Simulation summary

- orthorhombic lithium bismuth chromium oxide (LiBiCr4O8) in Imm2: PW91 calculated band gap 1.30 eV
- tetragonal calcium zirconium titanium oxide (Ca2ZrTiO6) in P4mm: PBE calculated band gap 3.04 eV
- In2GaAlO6 in P-6m2, +2% biaxial strain in the (11-20) plane, other dimensions held: WC calculated band gap 1.48 eV
- rock-salt sodium iodide, (111) plane strained biaxially by +1%: GW (G0W0@PBE) calculated band gap 5.56 eV; vs experiment: unstrained NaI (rock salt, Fm-3m): band gap 5.9 eV (mostly low-temperature values)
- rhombohedral manganese tin chloride (MnSnCl6) in R3, (0001) plane strained biaxially by +3%: HSE06 calculated band gap 3.18 eV
- antimony(III) selenide, two-dimensional crystal, lattice fixed to that of Sb2S3: HSE03 calculated band gap 1.30 eV
- monoclinic Pb7GeO8 in Cm, (001) plane strained biaxially by -2%: PBE calculated band gap 1.04 eV
- tetragonal Cd3STe2 in I4/mmm: PBEsol calculated band gap 0.00 eV
- monoclinic tungsten titanium silicide (WTi3Si4) in Pm: PBE calculated band gap 0.00 eV
- Cd3ZnTe4 in Cm: LDA calculated band gap 0.69 eV
- trigonal yttrium scandium indium nitride (YScInN3) in P3m1: B3LYP calculated band gap 2.70 eV
- monoclinic NbSe2Br2 in C2/m, (001) biaxial strain, ε∥ = +3.6%, ε⊥ = 0: HSE06@PBE calculated band gap 1.23 eV